Calculated properties

Q: What does GGA-PBE give for the (001) surface of W2MoSi6 in C222 (19.8 Å film)?
A: The vacuum work function is 4.4 eV.

Task: estimate the GGA-PBE result for the (110) facet of Ta-Ru-Co-Al compound TaRuCoAl in No. 99 (6.6-Å-thick slab).
Answer: vacuum work function 4.7 eV

Q: What does GGA-PBE give for the (010) facet of Ti-Al compound TiAl2 in No. 65 (12.1-Å-thick slab)?
A: The vacuum work function is 4.2 eV.

Q: What does GGA-PBE give for the (100) facet of Pd-Ag compound PdAg3 in No. 139 (6.2-Å-thick slab)?
A: The vacuum work function is 4.4 eV.